DFT results

Within r2SCAN, the (100) surface of ScNiSi3 [Cmmm] (3.8 Å film) is found to have a density of states N(E) averaged over approximately EF ± 0.2 eV of 0.568 states/eV per atom.

Within HISS, the (001) surface plane of Nb10Ti [No. 12] (t_film = 12.3 Å) is found to have a density of states N(E) averaged over approximately EF ± 0.2 eV of 1.032 states/eV per atom.